Calculated properties

formula; system; method; remark; work function of the uncoated surface [eV]
bare Ir(111); ordered monolayer of the thiol C12H10S (R-SH → RS* + ½ H2, R = biphenyl-4-yl), 3.93 molecules per nm², 2 per cell; rev-vdW-DF2; not checked against measurements; 5.80